Simulation summary

Crystal, Case, Method, Remark, Quadrupole coupling C_Q of ⁶⁷Zn [MHz]
low-density a-InGaZnO₄ (ρ = 5.24 g/cm³), "Zn atom (bonded to 5 O at 1.99 to 2.15 Å), no defects, quench #5", LAK on r²SCAN geometries, such values missed their lab check; a learned potential made the glass, 13.6